| Crystal | Symmetry | Functional | μ$_{eff}$ (free f ion, 300 K) [μ_B] |
|---|---|---|---|
| Sm$_{2}$Co$_{2}$Ga | Immm, orthorhombic | the free ion's multiplets | 1.6 |
| Ce$_{2}$Ru$_{2}$Sn | Cmmm, orthorhombic | the free ion's multiplets | 2.6 |